An O atom (neighbours Zn at 2.07 Å (which has 4 O), In at 2.15 Å (5 O), In at 2.20 Å (5 O), In at 2.25 Å (5 O); 3.34 Å from the defect) at an O vacancy (charge +2; the missing O was bonded to 3 In and 1 Zn; nearest metals Zn at 1.9 Å, In at 1.9 Å, In at 2.6 Å, In at 2.9 Å and In at 3.0 Å) in amorphous oxide with a metal composition of In:Ga:Zn = 3:1:2 was studied in LAK on r²SCAN geometries (remark: such values missed their lab check; a learned potential made the glass), where its ¹⁷O quadrupolar coupling constant C_Q equals 2.19 MHz and its electric-field-gradient (EFG) asymmetry η equals 0.37. an isolated pair of neutral Zr and Lu atoms (lowest electronic state found, head-on collision, by centre-of-mass energy) was studied in scalar-relativistic r²SCAN (remark: not checked against measurements; r2SCAN's free Zr atom has a configuration that isn't the lowest in CCSD(T)), where its minimum internuclear distance at a collision energy of 1 eV equals 1.973 Å, its minimum internuclear distance at a collision energy of 3 eV equals 1.852 Å, its minimum internuclear distance at a collision energy of 10 eV equals 1.654 Å, its minimum internuclear distance at a collision energy of 30 eV equals 1.429 Å and its minimum internuclear distance at a collision energy of 100 eV equals 1.162 Å. La2RhIn8 in P4/mmm (after r2SCAN structural relaxation) was studied in LAK, where its ballistic-limit conductance per cross-sectional area, current crossing the (001) plane equals 0.275 ×10¹⁵ S/m², its ballistic-limit conductance per cross-sectional area, current crossing the (100) plane equals 0.460 ×10¹⁵ S/m², its ballistic-limit conductance per cross-sectional area, current crossing the (110) plane equals 0.482 ×10¹⁵ S/m², its ballistic-limit conductance per cross-sectional area, current crossing the (101) plane equals 0.449 ×10¹⁵ S/m² and its ballistic-limit conductance per cross-sectional area, current crossing the (111) plane equals 0.469 ×10¹⁵ S/m². the reactant complex of the gas-phase protolysis BBr3 + CH3OH → BBr2OCH3 + HBr (singlet) was studied in r²SCAN-D4//ωB97X-D3(BJ) (remark: not checked against measurements), where its ΔH_298 with respect to the isolated reactants equals -52.7 kJ/mol. OH elimination from gaseous ZnCl(OH)⁺ yielding ZnCl⁺ was studied in ωB97M-V//ωB97X-D3(BJ) (remark: not checked against measurements), where its 0 K dissociation energy equals 1.90 eV. An ordered monolayer of the carboxylic acid C19H38O2 (R-COOH → RCOO* + ½ H2, R = octadecyl) on clean iridium (111) surface (surface density 5.24 molecules per nm², 1 in each cell) was studied in optB88-vdW on rev-vdW-DF2 geometries (remark: this kind of calculation missed its lab check; such changes were mostly too negative; noisy by about 0.05 eV), where its ΔΦ equals -2.33 eV. Within r²SCAN+rVV10, a B atom (bonded to 3 F, and to O of the surface) of intact adsorbed BF3 on dimerized Si(100) (2×1) fully covered by OH/H pairs, one per dimer, with the OH groups in line along one side of the row (0.85 nm⁻² coverage) is found to have a minimum B–F bond length of 1.35 Å, a largest bonded B–F distance of 1.39 Å, a bond length between adsorbate B and surface O of 1.60 Å and a height along the surface normal, measured from the adsorbate-free slab's topmost heavy atom of 0.8 Å. Within r²SCAN+rVV10, yttrium and niobium co-doped tetragonal-phase HfO2 (P42/nmc), at 3.12% and 3.12% of cation sites, respectively (zero pressure, one Hf30YNbO64 SQS) (remark: not checked against measurements) is found to have an average high-frequency dielectric constant ε∞ of 4.79. Within r²SCAN+rVV10, a C atom (in CH4Cl2HfN; bonded to 3 H and N) of the adsorbed product of the step O-HfCl3* + MeNH2 → O-HfCl2(NHMe)* + HCl (earlier: HfCl4 binds at O-H and loses Cl as HCl) on (101) surface of α-cristobalite SiO2 with a single-silanol density of 4.9 nm⁻² (0.61 nm⁻² coverage) (remark: the product may have lower forms) is found to have a length of the C–H bond of 1.09 Å, a length of the C–N bond of 1.47 Å and a height along the surface normal, measured from the adsorbate-free slab's topmost heavy atom of 1.2 Å. Within HISS, molybdenum replacing silicon in 4H-SiC in P63mc (k configuration on the Si sublattice, M(q = +1) = 1 μ_B, M(q = 0) = 2 μ_B) (remark: this method missed its lab check) is found to have a charge-state transition level (+1/0) referenced to the VBM of 1.30 eV and a donor ionization energy (+1/0) of 2.38 eV. Within r²SCAN+rVV10, the band of the bend of SiH bonded to two Cl and Ge (the higher in wavenumber of 2 such; one mode per cell) at the reacting site after the step SiH2Cl2(g) → SiHCl2* + H* (at two bonded surface atoms (bare Ge and bare Ge)) on Ge(110) covered with hydrogen except at the reacting site (computational cell 1.4 nm² in area) (remark: the product may have lower forms) is found to have an ω_harm of 790 1/cm and a harmonic freq. (deuterated, H → D) of 584 1/cm. the gas-phase dissociative electron attachment e⁻ + PH(iPr) → PH⁻ + iPr was studied in ωB97M-V//ωB97X-D3(BJ) (remark: not checked against measurements), where its thermochemical onset at 0 K equals 1.66 eV. Ta on W's site beside an adatom of H in free-standing monolayer 2H-WSe2 was studied in dielectric-dependent range-separated hybrid r²SCAN (remark: the same atoms are lower as another defect; such values missed their lab check), where its acceptor ionization energy (0/-1) equals 2.23 eV, its charge-state transition level (0/-1) under the CBM equals 0.35 eV, its defect level ε(0/-1) with respect to the vacuum level equals -3.54 eV, its charge-state transition level (-1/-2) referenced to the VBM equals 2.77 eV, its charge-state transition level (-1/-2) under the CBM equals -0.19 eV and its defect level ε(-1/-2) with respect to the vacuum level equals -3.00 eV. Within ωB97M-V/C-PCM//B3LYP-D4, HF attack on a GeH3-SiH3 cluster representing SiGe with Ge–Si bond rupture in aqueous medium (adduct-free direct pathway, 1 M etchant, 3 added explicit waters) (remark: this method missed its lab check) is found to have a G_rel of the reactant complex (RC) at 25 °C, with the infinitely separated reactants set to zero of 37.3 kJ/mol, a Gibbs free energy of the transition state (Ge–F formation, Ge–Si cleavage and H transfer) relative to the separated reactants at 25 °C of 185.1 kJ/mol and a Gibbs free energy of the product complex relative to the separated reactants at 25 °C of 17.0 kJ/mol. a regular As-As bond near the interface of Al2O3 on As-terminated In0.5Ga0.5As(001) (1.2 Å into the In0.5Ga0.5As from interface 2, the lower As-terminated (001) face of In0.5Ga0.5As against Al2O3, total charge +1, reaction: among the atoms of As-H-As, a step that breaks As-As and As-H and forms As-As and O-H) was studied in DFT-r2SCAN (remark: one path at one site in one model; not checked against measurements), where its EFS − EIS equals 1.16 eV. B2 PdAl in Pm-3m was studied in DFT-PBEsol (remark: not checked against measurements), where its ρ₀λ product (constant mean free path approximation) equals 8.02 ×10⁻¹⁶ Ω m².